DFT results

The reaction 2 N (adatoms) → N2(g) (desorption of a group V dimer) at two adatoms in neighbouring hollows (bare N and bare N) on clean GaN(0001) with N adatoms, strained by +1.5% in its plane (not counting the cost of moving one adatom there from the 2×2 pattern, 1.08 nm² cell) was studied in r²SCAN+rVV10 (remark: not checked against measurements; a spin crossing wasn't calculated; its electronic state is in doubt), where its activation energy Ea equals 2.93 eV.

Within r²SCAN+rVV10, the etch step (*Ge)(*Si)(*SiF)SiF + HF(g) → (*Si)(*SiF)SiF2 + *GeH (HF breaking the Si-Ge back bond; Ge in place of one of the site's Si neighbours) on Si(100)-(2×1), with one F on each dimer atom (1.18 nm² cell) (remark: this method missed its lab check on barriers) is found to have a barrier height ΔE‡ above the adsorbed pre-reaction complex of 1.44 eV, a relative TS energy (separated reactants = 0) of 1.03 eV and a backward activation energy Ea,b of 1.69 eV.

The etch step HBr(g) → Br (on 2 Zn) + H (on 1 O) (HBr splitting its H-Br bond, starting over In and O) on clean a-InGaZnO₄ (1.16 nm² slab cell) was studied in r²SCAN+rVV10 (remark: not checked against measurements; no saddle was found; one patch of a glass that a learned potential made), where its activation energy from the initial state equals 0.00 eV.

The reaction H* + H* → H2(g) (recombinative desorption) at neighbouring atoms of two dimers in one row (Ge-H and Ge-H) on H-passivated Si₀.₇₅Ge₀.₂₅(001)-(2×1) strained to the Si lattice constant (−1.0%) (in-plane supercell area 2.36 nm²) was studied in rev-vdW-DF2//r²SCAN+rVV10 (remark: r2SCAN+rVV10 missed its lab check on barriers; one random arrangement of the alloy), where its activation energy Ea equals 1.35 eV and its overall energy barrier including desorption (largest rise from any state to a later one) equals 1.54 eV.

Within r²SCAN+rVV10, the reaction O-H* + RuCpEt(CO)2 → O-Ru(C5H5)(CO)2* + C2H6 (RuCpEt(CO)2 = dicarbonyl(cyclopentadienyl)(ethyl)ruthenium) on Cu₂O(100) with 5.6 bridging OH/nm² (model of native copper oxide) (in-plane cell area 1.43 nm²) (remark: this method missed its lab check on barriers) is found to have a barrier height measured from the adsorbed state of 1.75 eV and an ETS − E(separated reactants) of 0.91 eV.

The reaction Ru(acac)3 → Ru(acac)2* + acac* (Ru(acac)3 = tris(acetylacetonato)ruthenium) on a-Ta₂O₅ (4.7 OH/nm²) (in-plane cell area 1.27 nm²) was studied in r²SCAN+rVV10 (remark: this method missed its lab check on barriers; a lower path may exist; crowded by its periodic images; one patch of a glass that a learned potential made; other bonds change too; the saddle may be that of another motion; the slab has a lower form), where its barrier height measured from the adsorbed state equals 2.51 eV and its ETS − E(separated reactants) equals 0.59 eV.

The reaction O-H* + Si(nPr)(OMe)3 → O-Si(nPr)(OMe)2* + MeOH (Si(nPr)(OMe)3 = trimethoxy(propyl)silane) on amorphous MoO₃ with 4.1 OH/nm² (model of the native oxide on Mo) (in-plane cell area 1.46 nm²) was studied in r²SCAN+rVV10 (remark: this method missed its lab check on barriers; a lower path may exist; one patch of a glass that a learned potential made), where its barrier height measured from the adsorbed state equals 0.91 eV and its ETS − E(separated reactants) equals -0.19 eV.

The reaction O-H* + Hf(OtBu)4 → O-Hf(OtBu)3* + tBuOH (Hf(OtBu)4 = tetrakis(tert-butoxo)hafnium) at a full inhibitor layer of trimethoxy(propyl)silane (bound by Si(nPr)(OMe)3 + H* → SiC5H13O2* + CH4O; 2.8 per nm²), less one molecule per cell, on a-SiO₂ (4.1 OH/nm²) (in-plane cell area 1.45 nm²) was studied in r²SCAN+rVV10 (remark: not checked against measurements; crowded by its periodic images; one patch of a glass that a learned potential made; the slab has a lower form), where its barrier height measured from the adsorbed state equals 1.53 eV.

The reaction AsH3(g) → AsH2* + H* (dissociative adsorption) at the two atoms of one dimer (bare Si and bare Si) on clean Si(001)-2x1, one Sb in the nearest non-bonded like site of the top layer (in-plane supercell area 2.36 nm²) was studied in r²SCAN+rVV10 (remark: this method missed its lab check on barriers), where its ΔE‡ (from the adsorbed state) equals 0.54 eV, its saddle-point energy relative to the separated reactants equals -0.40 eV and its ΔE‡_rev equals 2.17 eV.

Within HSE06-D3(BJ)//r²SCAN+rVV10, the reaction [C6H6N]* + WCl5 → Cl* + [C6H6N]WCl4 at a full inhibitor layer of aniline (bound by aniline + OH* → C6H6N* + H2O; 4.5 per nm²) on a-Al₂O₃ (7.2 OH/nm²) (in-plane cell area 1.11 nm²) (remark: not checked against measurements; its electronic state is in doubt; one patch of a glass that a learned potential made; the slab has a lower form; the top may be a constrained point on the way into the layer) is found to have a barrier height measured from the adsorbed state of 2.36 eV.

The reaction PH3(g) → PH2* + H* (dissociative adsorption; PH2 goes to the Si atom and H to the Ge atom) at two neighbouring rebonded atoms at a step's foot (bare Si and bare Ge) on stepped silicon (001)-(2×1) surface, rebonded SB edge structure, all other surface sites capped by H (in-plane supercell area 4.73 nm²) was studied in HSE06-D3(BJ)//r²SCAN+rVV10 (remark: r2SCAN+rVV10 missed its lab check on barriers), where its ΔE‡ (from the adsorbed state) equals 0.21 eV, its saddle-point energy relative to the separated reactants equals -1.10 eV and its ΔE‡_rev equals 1.27 eV.

Within ωB97M-V//r²SCAN+rVV10, the ligand transfer F* + Al(C2H5)3 → C2H5* + AlF(C2H5)2, which hands C2H5 to a top Hf atom (originally bonded to 5 F and 1 O) on F-covered amorphous HfO₂ (6.7 F atoms/nm²) (1.19 nm² slab cell) (remark: r2SCAN+rVV10 missed its lab check on barriers; a higher saddle may lie on the way; a lower path may exist; one patch of a glass that a learned potential made; the barrier may be largely the molecule's release from another site; the surface is metastable, as it has a lower form) is found to have a barrier height measured from the adsorbed state of 0.82 eV, a transition-state energy vs. reactants at infinite separation of -0.74 eV, a backward barrier from the adsorbed product state of 1.10 eV and an overall barrier including desorption (largest rise from any state to a later one) of 1.96 eV.

Within r²SCAN+rVV10, the reaction [C4H10O3P]H* + MoCl5 → [C4H10O3P]MoCl4* + HCl at a full inhibitor layer of butylphosphonic acid (bound by BuPO3H2 → PC4H10O3* + ½ H2; 5.4 per nm²) on pristine W(110) (in-plane cell area 1.48 nm²) (remark: not checked against measurements; from a constrained structure, not a true saddle; the adsorbed precursor is ionized, so this holds only at about one per cell) is found to have a barrier height measured from the adsorbed state of 2.45 eV.

Within r²SCAN+rVV10, the reaction Si-CH3 + H2O → Si-OH + CH4 of one molecule with one Si-CH3 bond in hydrogenated amorphous silicon carbonitride (a-SiCN:H, 39 at.% H, Si₃₆N₂₂C₂₈H₅₄ cell) (bond with the minimum transition-state energy among those sampled) (remark: barely checked against measurements; the glass is a bond-switching model; probably about 0.2 eV too low, to judge by coupled cluster on molecules) is found to have a reaction barrier measured from the molecule's most stable state beside the bond of 1.91 eV.

The reaction BuSH → C4H9S* + H* (by C-H scission; BuSH = butanethiol) on unpassivated (010)-oriented NiSi (Pnma axes, with b the smallest lattice constant) (in-plane cell area 1.13 nm²) was studied in rev-vdW-DF2//r²SCAN+rVV10 (remark: r2SCAN+rVV10 missed its lab check on barriers; the slab has a lower form), where its barrier height measured from the adsorbed state equals 1.11 eV and its ETS − E(separated reactants) equals -0.06 eV.

Within r²SCAN+rVV10, the reaction C (second layer) + Ge (top layer) → C (top layer) + Ge (second layer) (direct exchange between the top two layers; the two bonded atoms swap places directly, with no adatom or vacancy to help) on (2×1) phase of H-covered Ge(001) (in-plane supercell area 2.56 nm²) (remark: not checked against measurements; a structure isn't fully relaxed; the path was followed in a higher electronic state) is found to have an activation energy Ea of 2.69 eV, a ΔE‡_rev of 3.61 eV and an effective energy barrier (largest climb from any state to any later state on the path) of 2.69 eV.

The reaction Ru(C6H6)(chd) → Ru(C6H6)* + chd (Ru(C6H6)(chd) = (benzene)(1,3-cyclohexadiene)ruthenium) on W native oxide, modeled as a-WO₃ with 4.1 OH/nm² (in-plane cell area 1.46 nm²) was studied in HSE06-D3(BJ)//r²SCAN+rVV10 (remark: r2SCAN+rVV10 missed its lab check on barriers; a lower path may exist; from a constrained structure, not a true saddle; its electronic state is in doubt; may be too low, as electrons probably enter the slab's coarsely sampled conduction band; one patch of a glass that a learned potential made), where its barrier height measured from the adsorbed state equals 1.56 eV and its ETS − E(separated reactants) equals 0.64 eV.

The reaction N-H* + HfCpCl3 → N-Hf(C5H5)Cl2* + HCl (HfCpCl3 = trichloro(cyclopentadienyl)hafnium) on amorphous Si₃N₄ film surface with NH₂ and NH site densities of 4.3 and 4.3 nm⁻², respectively (in-plane cell area 1.16 nm²) was studied in ωB97M-V//r²SCAN+rVV10 (remark: r2SCAN+rVV10 missed its lab check on barriers; its edge-sharing tetrahedra may be unusually reactive; one patch of a glass that a learned potential made; the slab has a lower form), where its barrier height measured from the adsorbed state equals 0.93 eV, its ETS − E(separated reactants) equals -0.72 eV and its largest barrier from a minimum on the path itself equals 1.05 eV.

Within HSE06-D3(BJ)//r²SCAN+rVV10, the ligand transfer F* + BCl3 → Cl* + BFCl2, which hands Cl to a top Mg atom (originally bonded to 5 F) on MgF₂ (110) surface (1.58 nm² slab cell) (remark: r2SCAN+rVV10 missed its lab check on barriers; no saddle was found; the ligand ends on another atom) is found to have a barrier height measured from the adsorbed state of 0.56 eV.

Within rev-vdW-DF2//r²SCAN+rVV10, the reaction HfCp2Cl2 → Hf(C5H5)2Cl* + Cl* (HfCp2Cl2 = dichlorobis(cyclopentadienyl)hafnium) on clean (100)-oriented TiN surface (in-plane cell area 1.16 nm²) (remark: r2SCAN+rVV10 missed its lab check on barriers) is found to have a barrier height measured from the adsorbed state of 0.56 eV and an ETS − E(separated reactants) of -0.47 eV.

The reaction Ru(dmbd)(CO)3 → Ru(dmbd)(CO)2* + CO* (dissociative adsorption; dmbd = 2,3-dimethylbutadiene) on pristine Mo(110) surface (in-plane supercell area 1.12 nm²) was studied in RPBE//r²SCAN+rVV10 (remark: r2SCAN+rVV10 missed its lab check on barriers), where its ΔE‡ (from the adsorbed state) equals 0.36 eV, its saddle-point energy relative to the separated reactants equals -2.01 eV and its ΔE‡_rev equals 0.19 eV.

Within HSE06-D3(BJ)//r²SCAN+rVV10, the reaction I* + H* → HI(g) (recombinative desorption) at facing atoms of two dimer rows (Ge-I and Ge-H) on otherwise unpassivated Ge(001)-(2×1) (in-plane supercell area 2.56 nm²) (remark: r2SCAN+rVV10 missed its lab check on barriers; no saddle was found) is found to have an activation energy Ea of 2.00 eV.

Within rev-vdW-DF2//r²SCAN+rVV10, the reaction Mo(NtBu)2(NMe2)2 → Mo(NtBu)(NMe2)2* + NtBu* (Mo(NtBu)2(NMe2)2 = bis(tert-butylimido)bis(dimethylamido)molybdenum) on pristine Cu(111) (in-plane cell area 1.48 nm²) (remark: r2SCAN+rVV10 missed its lab check on barriers) is found to have a barrier height measured from the adsorbed state of 1.17 eV and an ETS − E(separated reactants) of -0.06 eV.

The reaction H* + H* → H2(g) (recombinative desorption) at an atom of a step's edge and a top atom bonded to it (Si-H and C-H) on H-terminated 4H-SiC(0001̄) with bilayer steps (in-plane supercell area 2.62 nm²) was studied in RPBE//r²SCAN+rVV10 (remark: r2SCAN+rVV10 missed its lab check on barriers), where its activation energy Ea equals 3.29 eV and its backward barrier from the adsorbed products equals 0.71 eV.

The reaction Ge (adatom) + Al (top layer) → Ge (top layer) + Al (adatom) (an adatom's exchange into the top layer) on unpassivated clean AlN(112̄0) surface (in-plane supercell area 1.07 nm²) was studied in RPBE//r²SCAN+rVV10 (remark: not checked against measurements; a higher saddle may lie on the way), where its activation energy Ea equals 2.50 eV and its ΔE‡_rev equals 1.35 eV.

The reaction H2S(g) → SH* + H* (dissociative adsorption) at the two atoms of one dimer (bare As and bare As) on clean GaAs(001) beta2(2x4) (topmost dimer, cell area 2.55 nm²) was studied in HSE06-D3(BJ)//r²SCAN+rVV10 (remark: r2SCAN+rVV10 missed its lab check on barriers; the saddle may be that of another motion), where its activation barrier relative to an intermediate equals 1.72 eV, its saddle-point energy relative to the separated reactants equals 0.52 eV and its ΔE‡_rev (referenced to an intermediate) equals 1.12 eV.

The reaction Ga (adatom) + Ge (top layer) → Ga (top layer) + Ge (adatom) (an adatom's exchange into the top layer) on clean Ge(001)-(2×1) surface (in-plane supercell area 2.56 nm²) was studied in rev-vdW-DF2//r²SCAN+rVV10 (remark: not checked against measurements), where its activation energy Ea equals 0.70 eV and its ΔE‡_rev equals 0.33 eV.

The reaction (O)2TiCl2* + H2O → (O)2TiCl(OH)* + HCl (co-reactant's ligand exchange; following O-H* + TiCl4 → O-TiCl3* + HCl and then O-H* + O-TiCl3* → (O)2TiCl2* + HCl; the grafted Ti is bonded to two O of the surface) on OH-terminated anatase TiO₂(001) with 4.7 terminal OH groups per nm² (in-plane supercell area 1.28 nm²) was studied in r²SCAN+rVV10 (remark: this method missed its lab check on barriers), where its ΔE‡ (from the adsorbed state) equals 0.63 eV, its saddle-point energy relative to the separated reactants equals -0.14 eV, its backward barrier from the adsorbed products equals 0.06 eV and its overall energy barrier including desorption (largest rise from any state to a later one) equals 0.96 eV.

Within PBE0-D3(BJ) on r²SCAN+rVV10 geometries, the reaction B-N + NH3 → B-NH2 + H-N of one molecule with one B-N bond in amorphous sp²-bonded BN (mean over 3 typical bonds) (remark: barely checked against measurements; the glass is a bond-switching model; probably about 0.2 eV too low, to judge by coupled cluster on molecules; at some sites the attacked bond doesn't fully break; at some sites it includes the molecule's move from another atom, where it may react more easily; at some sites the molecule is no longer intact at the start) is found to have a reaction barrier measured from the molecule's most stable state beside the bond of 1.95 eV.

Within r²SCAN+rVV10, the etch step SOCl2(g) → Cl (on 3 Mo) + SOCl (near the surface, with no covalent bond to it) (SOCl2 breaking its S-Cl bond) on monolayer MoS2, with one top S in 16 missing (A_cell = 1.40 nm²) (remark: not checked against measurements; the path was followed in a higher electronic state) is found to have a barrier height ΔE‡ above the adsorbed pre-reaction complex of 0.23 eV, a relative TS energy (separated reactants = 0) of -0.17 eV, a backward activation energy Ea,b of 1.05 eV and an overall reaction barrier, taken as the greatest climb from any state to one after it of 0.23 eV.

The etch step *AuCl + *Cl → AuCl2(g) (the Au is an adatom, and takes Cl from the terrace) on Au(111) with 0.9 Cl per nm² on its terrace (1.16 nm² cell) was studied in r²SCAN+rVV10 (remark: not checked against measurements; the saddle may be that of another motion), where its energy barrier equals 0.16 eV and its backward barrier from the adsorbed product state equals 0.59 eV.

The reaction C=C + H2O → C(OH)-CH of one molecule with one C=C bond in hydrogenated a-C containing 36 atom % H (C₉₆H₅₄ supercell) (bond with the minimum transition-state energy among those sampled) was studied in r²SCAN on r²SCAN+rVV10 geometries (remark: barely checked against measurements; the glass is a bond-switching model; probably about 0.2 eV too low, to judge by coupled cluster on molecules), where its reaction barrier measured from the molecule's most stable state beside the bond equals 1.82 eV.